Simulation summary

formula; space group; theory; result
Zr2Fe2Ir2GaAl; No. 115; r2SCAN meta-GGA; "bare intraband plasma frequency ħω_p 2.87 eV; lowest principal unscreened plasma frequency 2.69 eV; lowest plasmon energy ħω_pl 15.86 eV; solar-weighted absorptance of an optically thick sample 51 %; visible light transmission (VLT) through a 10 nm film 31 %; hyperbolic window width 0.00 eV"
CaPd5Bi2; No. 139; r2SCAN meta-GGA; "bare intraband plasma frequency ħω_p 3.75 eV; lowest plasmon energy ħω_pl 9.90 eV; −ε1/ε2 at 633 nm 0.36; solar-weighted absorptance of an optically thick sample 38 %; visible light transmission (VLT) through a 10 nm film 25 %; hyperbolic window width 0.00 eV"
Ru2MnAl; No. 123; r2SCAN meta-GGA; "bare intraband plasma frequency ħω_p 4.82 eV; lowest principal unscreened plasma frequency 4.64 eV; lowest plasmon energy ħω_pl 20.02 eV; −ε1/ε2 at 633 nm 0.03; solar-weighted absorptance of an optically thick sample 41 %; visible light transmission (VLT) through a 10 nm film 24 %"
Mg4Au; No. 87; r2SCAN meta-GGA; "bare intraband plasma frequency ħω_p 6.64 eV; lowest plasmon energy ħω_pl 10.93 eV; −ε1/ε2 at 633 nm 1.4; solar-weighted absorptance of an optically thick sample 17 %; visible light transmission (VLT) through a 10 nm film 19 %; hyperbolic window width 0.00 eV"
dichromium phosphide; No. 189; r2SCAN meta-GGA; "bare intraband plasma frequency ħω_p 2.99 eV; lowest principal unscreened plasma frequency 1.71 eV; lowest plasmon energy ħω_pl 20.92 eV; solar-weighted absorptance of an optically thick sample 50 %; visible light transmission (VLT) through a 10 nm film 25 %; hyperbolic window width 0.14 eV"
TiNi2Cu; Pmmn; r2SCAN meta-GGA; "bare intraband plasma frequency ħω_p 4.22 eV; lowest principal unscreened plasma frequency 3.13 eV; lowest plasmon energy ħω_pl 14.02 eV; solar-weighted absorptance of an optically thick sample 41 %; visible light transmission (VLT) through a 10 nm film 16 %; hyperbolic window width 0.00 eV"
AlTa7N8; No. 225; r2SCAN meta-GGA; "bare intraband plasma frequency ħω_p 5.99 eV; −ε1/ε2 at 633 nm 1.9; solar-weighted absorptance of an optically thick sample 18 %; visible light transmission (VLT) through a 10 nm film 27 %; average interband contribution to Im(ε) in the 800–2500 nm range 73"
Mg2Hg; No. 62; r2SCAN meta-GGA; "bare intraband plasma frequency ħω_p 6.40 eV; lowest principal unscreened plasma frequency 6.24 eV; lowest plasmon energy ħω_pl 9.94 eV; −ε1/ε2 at 633 nm 0.93; solar-weighted absorptance of an optically thick sample 21 %; visible light transmission (VLT) through a 10 nm film 16 %"
La4RuZn2; C2/m; r2SCAN meta-GGA; "bare intraband plasma frequency ħω_p 2.89 eV; lowest principal unscreened plasma frequency 2.74 eV; lowest plasmon energy ħω_pl 11.22 eV; −ε1/ε2 at 633 nm 0.30; solar-weighted absorptance of an optically thick sample 38 %; visible light transmission (VLT) through a 10 nm film 25 %"
CaRuAl4; No. 51; r2SCAN meta-GGA; "bare intraband plasma frequency ħω_p 4.24 eV; lowest principal unscreened plasma frequency 2.53 eV; lowest plasmon energy ħω_pl 15.43 eV; solar-weighted absorptance of an optically thick sample 46 %; visible light transmission (VLT) through a 10 nm film 23 %; hyperbolic window width 0.00 eV"
MoCu5; No. 123; r2SCAN meta-GGA; "bare intraband plasma frequency ħω_p 6.60 eV; lowest principal unscreened plasma frequency 5.19 eV; lowest plasmon energy ħω_pl 12.34 eV; −ε1/ε2 at 633 nm 0.78; solar-weighted absorptance of an optically thick sample 29 %; visible light transmission (VLT) through a 10 nm film 26 %"
HfMnAl2; Cmcm; r2SCAN meta-GGA; "bare intraband plasma frequency ħω_p 3.24 eV; lowest principal unscreened plasma frequency 2.79 eV; lowest plasmon energy ħω_pl 16.75 eV; solar-weighted absorptance of an optically thick sample 45 %; visible light transmission (VLT) through a 10 nm film 21 %; hyperbolic window width 0.00 eV"